Q: What does PBEsol give for the (110) surface of CoPt2Ni [Pmm2] (4.3 Å film)?
A: The surface energy σ is 2.00 J/m^2.